HBr adsorbed at the bare (001) face of β-Mo2N, molecular adsorption, coverage 0.69 nm⁻² by RPBE (remark: the surface is metastable, as it has a lower form; at best metastable, as a reacted form is lower in r2SCAN+rVV10) → shortest Br(adsorbate)-Mo(surface) bond length 2.93 Å